First-principles data

According to rev-vdW-DF2, the reaction Rh(hfac)(CO)2* → Rh(CO)2* + hfac* on Rh(111) precovered with 7.6 O per nm² (1.57 nm² cell, hfac: hexafluoroacetylacetonate) (remark: this method missed its lab check on clean surfaces' barriers; the layer has a lower arrangement that the search missed; the barrier may be too high, as the path starts above the reactants' lowest state; the layer rearranges into a higher form than its reference, and a lower one may exist; the search may have missed a lower arrangement of the layer) has an energy of the transition state relative to the gas-phase reactant of 0.66 eV and an energy of the transition state less that on the clean surface, both relative to the gas of 3.17 eV.
At the optB88-vdW//rev-vdW-DF2 level, the splitting of surface-bound HCHO into surface-bound CH$_2$ and O on the molybdenum (110) surface already carrying 2.3 cyclopentadienyl ligands per square nanometer (1.75 nm² cell) (remark: the same calculation in rev-vdW-DF2 missed its lab check on clean surfaces' barriers; any barrier to entering the layer is left out) shows an energy of the transition state relative to the gas-phase reactant of -1.89 eV.
At the r²SCAN+rVV10//rev-vdW-DF2 level, the reaction H2O* → OH* + H* on Ru(0001) precovered with 9.8 CO per nm² (1.02 nm² cell) (remark: the same calculation in rev-vdW-DF2 missed its lab check on clean surfaces' barriers; any barrier to entering the layer is left out) shows an energy of the transition state relative to the gas-phase reactant of 0.24 eV.